DFT results

formula & symmetry & case & method & remark & result \\
\hline
Co$_{2}$Ru$_{2}$YLaB$_{4}$ & C222, No. 21 & uniaxial strain ε = +1.5% along [100] & LDA & - & average DOS within approximately ±0.2 eV of the Fermi level 0.261 states/eV per atom \\
PdBa$_{3}$As$_{4}$ & Immm, No. 71 & - & PBEsol & - & lowest ω$_{opt}$(Γ) (< 0 if imaginary) 52.38 cm⁻¹ \\
Cu$_{2}$SrO$_{2}$ & I4$_{1}$/amd, No. 141 & uniaxial strain ε = +1% along [001] & r2SCAN+D4 & without LO-TO splitting & highest Γ-point phonon frequency 606 cm⁻¹ \\
CuTaAl6 & P4/mmm & on the lattice of TiTaAl6 & HSE06 & - & average DOS within approximately ±0.2 eV of the Fermi level 0.340 states/eV per atom \\
ZrHf$_{2}$N$_{2}$ & R$\bar{3}$m, No. 166 & - & HSE12 & - & atomic volume 14 Å³ per atom \\
Ga$_{2}$Tl$_{2}$S$_{3}$Te & P3m1, No. 156 & at a pressure of 0.5 GPa & r2SCAN+D3(BJ) & - & dilatation ΔV/V -1.711 % \\
Mg$_{3}$Cd$_{4}$Se$_{2}$Te$_{5}$ & R3m, No. 160 & fixed Hg$_{4}$Mg$_{3}$Se$_{2}$Te$_{5}$ cell & r²SCAN & without LO-TO splitting & highest Γ-point phonon frequency 300 cm⁻¹ \\
MgCoGe & P4/nmm & +0.75% biaxial strain in the (001) plane & r²SCAN & - & average DOS within approximately ±0.2 eV of the Fermi level 0.525 states/eV per atom; strain energy E$_{s}$ 1.167 meV/atom; mean biaxial stress (tension positive) 1.424 GPa \\